Computed values

## ZrS₂ (space group P6₃mc, no. 186)
r2SCAN+rVV10 results
vib. free energy (50 K): 40 meV/atom
vib. free energy (100 K): 38 meV/atom
vib. free energy (200 K): 23 meV/atom
vib. free energy (298 K): -1 meV/atom
vib. free energy (600 K): -116 meV/atom
vib. free energy (1000 K): -328 meV/atom

## MgCuBaF₇ (space group P2₁/c, no. 14)
DFT-r2SCAN results
vib. free energy (50 K): 52 meV/atom
vib. free energy (100 K): 50 meV/atom
vib. free energy (200 K): 39 meV/atom
vib. free energy (298 K): 18 meV/atom
vib. free energy (600 K): -82 meV/atom
vib. free energy (1000 K): -273 meV/atom

## Cu₂As (space group P4/nmm, no. 129)
DFT-r2SCAN results
vib. free energy (50 K): 24 meV/atom
vib. free energy (100 K): 19 meV/atom
vib. free energy (200 K): -5 meV/atom
vib. free energy (298 K): -39 meV/atom
vib. free energy (600 K): -190 meV/atom
vib. free energy (1000 K): -450 meV/atom

## LiDySe2 (space group R-3m)
DFT-r2SCAN results
vib. free energy (50 K): 25 meV/atom
vib. free energy (100 K): 20 meV/atom
vib. free energy (200 K): -2 meV/atom
vib. free energy (298 K): -36 meV/atom
vib. free energy (600 K): -183 meV/atom
vib. free energy (1000 K): -438 meV/atom

## WBi₆O₁₂ (space group R3̄, no. 148)
r2SCAN+rVV10 results
vib. free energy (50 K): 50 meV/atom
vib. free energy (100 K): 47 meV/atom
vib. free energy (200 K): 32 meV/atom
vib. free energy (298 K): 8 meV/atom
vib. free energy (600 K): -105 meV/atom
vib. free energy (1000 K): -311 meV/atom

## Ca₈N₄Se (space group F4̄3m, no. 216)
DFT-r2SCAN results
vib. free energy (50 K): 43 meV/atom
vib. free energy (100 K): 41 meV/atom
vib. free energy (200 K): 27 meV/atom
vib. free energy (298 K): 4 meV/atom
vib. free energy (600 K): -107 meV/atom
vib. free energy (1000 K): -314 meV/atom

## LaBa₂AsO₆ (space group Fm3̄m, no. 225)
DFT-r2SCAN results
vib. free energy (50 K): 55 meV/atom
vib. free energy (100 K): 52 meV/atom
vib. free energy (200 K): 39 meV/atom
vib. free energy (298 K): 18 meV/atom
vib. free energy (600 K): -86 meV/atom
vib. free energy (1000 K): -281 meV/atom

## Ca₂Li₂Si₂O₇ (space group P6₁22, no. 178)
DFT-r2SCAN results
vib. free energy (50 K): 83 meV/atom
vib. free energy (100 K): 82 meV/atom
vib. free energy (200 K): 75 meV/atom
vib. free energy (298 K): 62 meV/atom
vib. free energy (600 K): -11 meV/atom
vib. free energy (1000 K): -161 meV/atom

## GaInMgF₆ (space group P312, no. 149)
DFT-r2SCAN results
vib. free energy (50 K): 49 meV/atom
vib. free energy (100 K): 46 meV/atom
vib. free energy (200 K): 31 meV/atom
vib. free energy (298 K): 7 meV/atom
vib. free energy (600 K): -105 meV/atom
vib. free energy (1000 K): -311 meV/atom

## příbramite (CuSbSe₂)
r2SCAN+rVV10 results
vib. free energy (50 K): 22 meV/atom
vib. free energy (100 K): 16 meV/atom
vib. free energy (200 K): -10 meV/atom
vib. free energy (298 K): -48 meV/atom
vib. free energy (600 K): -207 meV/atom
vib. free energy (1000 K): -477 meV/atom

## Zn₄MgS₅ (space group P3m1, no. 156)
DFT-r2SCAN results
vib. free energy (50 K): 40 meV/atom
vib. free energy (100 K): 37 meV/atom
vib. free energy (200 K): 22 meV/atom
vib. free energy (298 K): -3 meV/atom
vib. free energy (600 K): -121 meV/atom
vib. free energy (1000 K): -336 meV/atom

## MgRbP (space group P4/nmm, no. 129)
r2SCAN+rVV10 results
vib. free energy (50 K): 33 meV/atom
vib. free energy (100 K): 29 meV/atom
vib. free energy (200 K): 10 meV/atom
vib. free energy (298 K): -20 meV/atom
vib. free energy (600 K): -153 meV/atom
vib. free energy (1000 K): -388 meV/atom

## VCuF₆ (space group P1̄, no. 2)
DFT-r2SCAN results
vib. free energy (50 K): 56 meV/atom
vib. free energy (100 K): 54 meV/atom
vib. free energy (200 K): 42 meV/atom
vib. free energy (298 K): 22 meV/atom
vib. free energy (600 K): -76 meV/atom
vib. free energy (1000 K): -264 meV/atom

## Cu₄Er₃Si₄ (space group Immm, no. 71)
DFT-r2SCAN results
vib. free energy (50 K): 35 meV/atom
vib. free energy (100 K): 32 meV/atom
vib. free energy (200 K): 15 meV/atom
vib. free energy (298 K): -13 meV/atom
vib. free energy (600 K): -139 meV/atom
vib. free energy (1000 K): -366 meV/atom

## Na₂C₃O₂ (space group C2/c, no. 15)
DFT-r2SCAN results
vib. free energy (50 K): 93 meV/atom
vib. free energy (100 K): 91 meV/atom
vib. free energy (200 K): 80 meV/atom
vib. free energy (298 K): 62 meV/atom
vib. free energy (600 K): -27 meV/atom
vib. free energy (1000 K): -196 meV/atom

## CdHgS₂ (space group I4̄2d, no. 122)
r2SCAN+rVV10 results
vib. free energy (50 K): 28 meV/atom
vib. free energy (100 K): 20 meV/atom
vib. free energy (200 K): -6 meV/atom
vib. free energy (298 K): -43 meV/atom
vib. free energy (600 K): -199 meV/atom
vib. free energy (1000 K): -465 meV/atom

## Ca2HfO4 (space group Pbca)
DFT-r2SCAN results
vib. free energy (50 K): 59 meV/atom
vib. free energy (100 K): 57 meV/atom
vib. free energy (200 K): 47 meV/atom
vib. free energy (298 K): 29 meV/atom
vib. free energy (600 K): -63 meV/atom
vib. free energy (1000 K): -242 meV/atom

## V₄Zr₉S (space group Cmcm, no. 63)
DFT-r2SCAN results
vib. free energy (50 K): 27 meV/atom
vib. free energy (100 K): 23 meV/atom
vib. free energy (200 K): 2 meV/atom
vib. free energy (298 K): -29 meV/atom
vib. free energy (600 K): -170 meV/atom
vib. free energy (1000 K): -417 meV/atom

## CoScSi (space group Pnma, no. 62)
DFT-r2SCAN results
vib. free energy (50 K): 47 meV/atom
vib. free energy (100 K): 45 meV/atom
vib. free energy (200 K): 35 meV/atom
vib. free energy (298 K): 15 meV/atom
vib. free energy (600 K): -87 meV/atom
vib. free energy (1000 K): -279 meV/atom

## Ce₂BaO₄ (space group Pnma, no. 62)
r2SCAN+U results
vib. free energy (50 K): 42 meV/atom
vib. free energy (100 K): 39 meV/atom
vib. free energy (200 K): 24 meV/atom
vib. free energy (298 K): -1 meV/atom
vib. free energy (600 K): -118 meV/atom
vib. free energy (1000 K): -332 meV/atom

## TiNaRbO₃ (space group C2/c, no. 15)
DFT-r2SCAN results
vib. free energy (50 K): 58 meV/atom
vib. free energy (100 K): 55 meV/atom
vib. free energy (200 K): 43 meV/atom
vib. free energy (298 K): 22 meV/atom
vib. free energy (600 K): -79 meV/atom
vib. free energy (1000 K): -269 meV/atom

## Tl₂CO₃ (space group C2/m, no. 12)
r2SCAN+rVV10 results
vib. free energy (50 K): 73 meV/atom
vib. free energy (100 K): 67 meV/atom
vib. free energy (200 K): 45 meV/atom
vib. free energy (298 K): 15 meV/atom
vib. free energy (600 K): -112 meV/atom
vib. free energy (1000 K): -332 meV/atom

## AuO (space group C2/c, no. 15)
DFT-r2SCAN results
vib. free energy (50 K): 56 meV/atom
vib. free energy (100 K): 52 meV/atom
vib. free energy (200 K): 37 meV/atom
vib. free energy (298 K): 13 meV/atom
vib. free energy (600 K): -97 meV/atom
vib. free energy (1000 K): -299 meV/atom

## Zn₂MgS₃ (space group Imm2, no. 44)
DFT-r2SCAN results
vib. free energy (50 K): 41 meV/atom
vib. free energy (100 K): 39 meV/atom
vib. free energy (200 K): 24 meV/atom
vib. free energy (298 K): 0.0 meV/atom
vib. free energy (600 K): -116 meV/atom
vib. free energy (1000 K): -328 meV/atom

## filled skutterudite Fe₄CeP₁₂ (space group Im3̄, no. 204)
DFT-r2SCAN results
vib. free energy (50 K): 58 meV/atom
vib. free energy (100 K): 57 meV/atom
vib. free energy (200 K): 50 meV/atom
vib. free energy (298 K): 35 meV/atom
vib. free energy (600 K): -50 meV/atom
vib. free energy (1000 K): -220 meV/atom

## C5A3 (Al₆Ca₅O₁₄)
DFT-r2SCAN results
vib. free energy (50 K): 78 meV/atom
vib. free energy (100 K): 77 meV/atom
vib. free energy (200 K): 70 meV/atom
vib. free energy (298 K): 56 meV/atom
vib. free energy (600 K): -20 meV/atom
vib. free energy (1000 K): -174 meV/atom

## TaIr₃Ba₄O₁₂ (space group R3̄m, no. 166)
DFT-r2SCAN results
vib. free energy (50 K): 58 meV/atom
vib. free energy (100 K): 55 meV/atom
vib. free energy (200 K): 43 meV/atom
vib. free energy (298 K): 22 meV/atom
vib. free energy (600 K): -79 meV/atom
vib. free energy (1000 K): -269 meV/atom

## VNa₂OF₄ (space group C2/c, no. 15)
r2SCAN+U results
vib. free energy (50 K): 54 meV/atom
vib. free energy (100 K): 52 meV/atom
vib. free energy (200 K): 40 meV/atom
vib. free energy (298 K): 19 meV/atom
vib. free energy (600 K): -84 meV/atom
vib. free energy (1000 K): -276 meV/atom

## CaFe₃O₁₃P₃ (space group P2₁/m, no. 11)
r2SCAN+U results
vib. free energy (50 K): 88 meV/atom
vib. free energy (100 K): 86 meV/atom
vib. free energy (200 K): 79 meV/atom
vib. free energy (298 K): 65 meV/atom
vib. free energy (600 K): -9 meV/atom
vib. free energy (1000 K): -160 meV/atom

## Al₄SiO₈ (space group C2/m, no. 12)
DFT-r2SCAN results
vib. free energy (50 K): 96 meV/atom
vib. free energy (100 K): 95 meV/atom
vib. free energy (200 K): 92 meV/atom
vib. free energy (298 K): 84 meV/atom
vib. free energy (600 K): 28 meV/atom
vib. free energy (1000 K): -97 meV/atom

## Zn₄CdTe₅ (space group P3m1, no. 156)
r2SCAN+rVV10 results
vib. free energy (50 K): 21 meV/atom
vib. free energy (100 K): 14 meV/atom
vib. free energy (200 K): -13 meV/atom
vib. free energy (298 K): -52 meV/atom
vib. free energy (600 K): -215 meV/atom
vib. free energy (1000 K): -491 meV/atom

## CsSb₂S₄ (space group P1̄, no. 2)
r2SCAN+rVV10 results
vib. free energy (50 K): 29 meV/atom
vib. free energy (100 K): 23 meV/atom
vib. free energy (200 K): -1 meV/atom
vib. free energy (298 K): -35 meV/atom
vib. free energy (600 K): -184 meV/atom
vib. free energy (1000 K): -440 meV/atom